{"formula": "Si (silicon)", "sg": "Fd-3m", "case": "shear displacement of 1/2[1-10] across the (111) slip plane, shuffle set, free-electron concentration of 2×10²⁰ cm⁻³", "xc": "PBEsol on r2SCAN geometries", "remark": "not checked against measurements", "unstable stacking fault energy (also relaxed sideways) [mJ/m²]": 1360}
{"formula": "CoSi2 (cobalt disilicide)", "sg": "Fm-3m", "case": "shear displacement of 1/2[1-10] across the (111) slip plane, interplanar spacing at the slip plane 1.52 Å, 3% tensile strain normal to the slip plane, work against the constant normal stress included", "xc": "LDA on r2SCAN geometries", "remark": "not checked against measurements", "unstable stacking fault energy (relaxed only along the normal) [mJ/m²]": 1762}
{"formula": "SiC (silicon carbide)", "sg": "P63mc", "case": "shear displacement of 1/3[2-1-10] across the (0001) slip plane, shuffle-type slip plane", "xc": "LDA on r2SCAN geometries", "remark": "not checked against measurements", "unstable stacking fault energy (relaxed only along the normal) [mJ/m²]": 3977}